DFT results

BaIn₂P₂ in P2₁/m by HSE06 hybrid DFT => net magnetic moment 0.00 μB/atom
O3-NaScO2 in R-3m by HSE06 hybrid DFT => net magnetic moment 0.00 μB/atom